At the r2SCAN level, β-PdCu (at a pressure of 12 GPa) shows an avg. Fermi velocity vF of 4.374 10⁵ m/s.

According to r2SCAN, hexagonal close-packed Pt has an avg. Fermi velocity vF of 3.972 10⁵ m/s.

At the PBE level, CoTi (Pm-3m) (at 6 GPa) (remark: doubtful) shows an avg. Fermi velocity vF of 3.173 10⁵ m/s.

At the LDA level, AgAl (#187) (uniaxially strained by +2.4% along [0001]) shows an avg. Fermi velocity vF of 9.584 10⁵ m/s.

At the PBE+D3 level, LuIn3 (#221) (ε_biax = -3.6% in the (001) plane) (remark: doubtful) shows an avg. Fermi velocity vF of 6.848 10⁵ m/s.

At the PBEsol level, SiGe (#194) shows an avg. Fermi velocity vF of 11.67 10⁵ m/s and a total energy with respect to the Pm structure of 261.6 meV atom⁻¹.

At the r2SCAN level, hexagonal close-packed Pb (remark: doubtful) shows an avg. Fermi velocity vF of 10.68 10⁵ m/s.

According to PBE, CoZnO2 (#156) (ε_biax = -0.75% in the (0001) plane) (remark: not the ground state) has an avg. Fermi velocity vF of 0.961 10⁵ m/s, a highest spin magnetic moment among all atomic sites of 2.379 Bohr magnetons, an E(ε) − E(0) of 1.171 meV atom⁻¹ and an average in-plane stress (σxx + σyy)/2 (tensile > 0) of -1.463 GPa.

According to PBE, MoMnNi2 (#123) (remark: not the ground state; doubtful) has an avg. Fermi velocity vF of 3.132 10⁵ m/s.

According to LDA, Co2GaSn (#123) has an avg. Fermi velocity vF of 4.315 10⁵ m/s and a highest spin magnetic moment among all atomic sites of 0.746 Bohr magnetons.

At the LDA+SOC level, Sb (#221) shows an avg. Fermi velocity vF of 15.61 10⁵ m/s.

At the revTPSS level, NiMgZn2 (#123) (keeping the NiHgZn2 lattice) (remark: doubtful) shows an avg. Fermi velocity vF of 5.589 10⁵ m/s.

At the LDA level, CuNi (#187) shows an avg. Fermi velocity vF of 3.715 10⁵ m/s.

According to PBE, NaCuF2 (#123) has an avg. Fermi velocity vF of 1.796 10⁵ m/s.

According to r2SCAN, L12 Ag3Mg (#221) (remark: doubtful) has an avg. Fermi velocity vF of 12.79 10⁵ m/s.

According to PBEsol, rock salt AgF (ε_biax = +1% in the (110) plane) has an avg. Fermi velocity vF of 2.186 10⁵ m/s, an E(ε) − E(0) of -0.242 meV atom⁻¹ and an average in-plane stress (σxx + σyy)/2 (tensile > 0) of -0.232 GPa.